B2 NiAl in Pm-3m was studied in r²SCAN, where its mean linear thermal expansion coefficient at 300 K within the full quasi-harmonic approximation (r2SCAN) equals 12.0 ppm/K and its r²SCAN fraction of the positive part of CTE(300 K) compensated by modes with γ_i < 0 equals 0.00 %. Measurements on it find a linear thermal expansion coefficient of 15.1 10⁻⁶/K (B2 (CsCl type)). α-MnMoO4 (010) was studied in r²SCAN+U+rVV10, where its surface energy equals 0.52 J m⁻². TiRuAs in Ima2 was studied in r²SCAN, where its crystal density equals 8.36 g/cc, its decomposition energy (negative if stable) equals 19 meV per atom, its cohesive energy equals 5.40 eV/atom and its N(E_F) equals 0.50 per eV per atom. Hg2GeSe4 (001) in I-4, No. 82 was studied in HSE06, as a correction to r²SCAN+rVV10, where its HSE06 ionization potential equals 5.76 eV and its EA (HSE06, most stable surface) equals 4.47 eV.